Simulation summary

According to DFT-PBE, Zn substituting for Al (Zn(Al)) (next to 9 Al, 2 Mo and 3 Ru) in Al4MoRu (Cmmm, orthorhombic) (1/24 substitution) has a DOS within ~0.4 eV of EF of 0.831 states/eV per atom. At the DFT-PBEsol level, cubic CTa shows a DOS within ~0.4 eV of EF of 0.308 states/eV per atom. At the PBE+D3(BJ) level, In substituting for Sn in NbSnTe4 (P2/m) (1 in 4) shows a DOS within ~0.4 eV of EF of 0.527 states/eV per atom. According to DFT-PBEsol, CSi4Sn3 (Pmm2, orthorhombic) has a DOS within ~0.4 eV of EF of 0.138 states/eV per atom. According to DFT-PBEsol, layered LiO2Ti has a DOS within ~0.4 eV of EF of 0.399 states/eV per atom. At the r2SCAN+D3(BJ)-ATM level, HfN3NbZr (Imm2, orthorhombic) shows a DOS within ~0.4 eV of EF of 0.321 states/eV per atom. At the rVV10 level, In substituting for Si (In(Si)) (site 1 of 8) in C7GeSi8 (Pm, monoclinic) (1/16 substitution) shows a DOS within ~0.4 eV of EF of 0.016 states/eV per atom. At the DFT (LDA) level, the neutral Se vacancy (Vac(Se)) (site 2 of 2) in SSeV (P-6m2, hexagonal) (periodic cell with 36 atoms) shows a DOS within ~0.4 eV of EF of 0.621 states/eV per atom, a spin polarisation of the electronic states near the Fermi level of -8.31 %, a total magnetization of the cell of 6.188 Bohr magnetons and a largest single-site spin moment (m_max) of 0.792 Bohr magnetons. At the DFT-PBEsol level, ordered Hf0.5Zr0.5TaO4 (Pm, monoclinic) shows a DOS within ~0.4 eV of EF of 0.395 states/eV per atom. At the r2SCAN+D3(BJ) level, Mo3ReS6Se2 (Cm) shows a DOS within ~0.4 eV of EF of 0.247 states/eV per atom. At the optB88-vdW level, CaCu2O3 (Pmmn) shows a DOS within ~0.4 eV of EF of 0.302 states/eV per atom. According to DFT (r2SCAN), Ag substituting for Au (Ag(Au)) in L21 Au2InLu (1/16 substitution) has a DOS within ~0.4 eV of EF of 0.338 states/eV per atom.